{"compound": "F-43m GaP(100) on I-42m Cu2ZnGeS4(001)", "method": "r2SCAN+rVV10 with HSE06 band edges", "valence band offset of the film with respect to the substrate [eV]": 1.12, "conduction band offset of the film with respect to the substrate [eV]": 1.67}
{"compound": "film of cubic sodium selenide (111) on cubic zinc selenide (111)B, lattice match 4", "method": "r2SCAN+rVV10 with HSE06 band edges", "valence band offset of the film with respect to the substrate [eV]": 0.178, "conduction band offset of the film with respect to the substrate [eV]": 0.784}